Simulation summary

DFT (r2SCAN) run on Zn₃Cd₂S₃Se₂ (space group Cm) finished: harmonic mean of the directional hole effective masses = 0.332 m_e, formation energy referenced to the Cm phases of Cd₅S₃Se₂ and Zn₅S₃Se₂ = 8.877 meV/atom
optB88-vdW run on WMo₃S₈ (space group Pmm2), neutral Mo self-interstitial, vs. pure elements, 24 atoms/cell (remark: doubtful: it includes the strain energy of another functional's geometry) finished: E_form = 2.59 eV
DFT (r2SCAN) run on Fe₅Ni₃B₄ (space group Pm) (remark: doubtful: it includes the strain energy of another functional's geometry) finished: formation energy referenced to the I4/mcm phases of Ni₂B and Fe₂B = 35.6 meV/atom
PBE+D3(BJ) run on In₂GaAlSe₆ (space group Cm), 2D slab, 2 ML finished: energy of cleavage = 0.30 J/m^2
DFT (LDA) run on NbBiCl (space group P3m1), 2D slab, 2 ML finished: DOS near EF (about ±0.2 eV) = 0.555 states/eV per atom
DFT (r2SCAN) run on rock-salt zinc(II) oxide, neutral O vacancy defect, oxygen-rich, 54 atoms/cell finished: E_form = 4.64 eV
DFT-PBEsol run on Te₅Se (space group P1) finished: volume per atom = 30.3 Å³ per atom
PBE+D3(BJ) run on SnO₂ (stannic oxide) (space group P3₁21), (0001) surface, thickness t = 6.3 Å finished: calculated lowest direct band-gap energy E_dir = 1.559 eV; vs experiment: SnO2 (P42/mnm): band gap = 3.5 eV (n-type electrode)
DFT-PBEsol run on CuCrS₂ (copper chromium disulfide) (space group R3m) finished: a = 3.462 angstrom, length of lattice vector c = 18.12 angstrom; vs experiment: a = 3.492, c = 18.87 Å
PBE0@PBE run on (101̄0)-oriented PbCdS₂ surface (space group R3̄m), thickness t = 6.9 Å finished: calculated band gap = 2.55 eV
PET-OMat-S (machine-learned potential) run on (101̄1)-oriented alpha-molybdenum diboride surface, thickness t = 10.2 Å finished: surface energy γ = 0.95 J/m^2
DFT (LDA) run on (110)-oriented TiMo surface (space group C2/m), thickness t = 6.9 Å finished: vacuum work function = 3.97 eV